{"formula": "Sr5TaSb3O15", "sg": "P3m1", "xc": "TPSSh", "calculated smallest direct gap [eV]": 2.375}
{"formula": "GaB4AsSb4", "sg": "Cm", "case": "-2.4% biaxial strain in the (001) plane", "xc": "r2SCAN meta-GGA", "calculated band gap [eV]": 0.00}
{"formula": "Cd2Zn4S5Te", "sg": "P3", "xc": "EV93", "calculated smallest direct gap [eV]": 2.245}
{"formula": "Ru4Ir5", "sg": "I4/mmm", "xc": "r2SCAN+rVV10", "calculated band gap [eV]": 0.00}